near-interface Si vacancy in SiO2/Si0.75Ge0.25(001) with the Si0.75Ge0.25 strained to match Si, in the Si0.75Ge0.25, 3.5 Å away from interface 1
functional: r2SCAN meta-GGA
remark: one site in one model; one charge is only metastable; a nearby site is lower; a lower state of another sort isn't counted; includes a wider rearrangement of the stack; the same calculation in HSE06 missed its lab check
E(+1/0) − EV, with EV of Si0.75Ge0.25: -0.46 eV

interstitial Ge atom close to the interface of HfO2/SiO2 with Si0.75Ge0.25(001) pseudomorphically strained to Si, 2.3 Å into the amorphous SiO2 from interface 4, the lower (001) face of Si0.75Ge0.25 against SiO2, bonded to 3 O at charge +2, bonded to 1 H + 1 O + 1 Si at charge 0
functional: HISS
remark: one site in one model; one charge is only metastable; the defect moves or rebonds away from this site; the same calculation in HSE06 missed its lab check
E(+2/0) − EV, with EV of Si0.75Ge0.25: -0.34 eV
E(+1/0) − EV, with EV of Si0.75Ge0.25: -0.65 eV

Zn on Si's site near the interface of pseudomorphic Si0.75Ge0.25 on Si(001), 2.0 Å on the Si side of interface 1, site bonded to 4 Si atoms
functional: r2SCAN meta-GGA
remark: one site in one model; the same calculation in HSE06 missed its lab check
E(-1/-2) − EV, with EV of Si0.75Ge0.25: 0.23 eV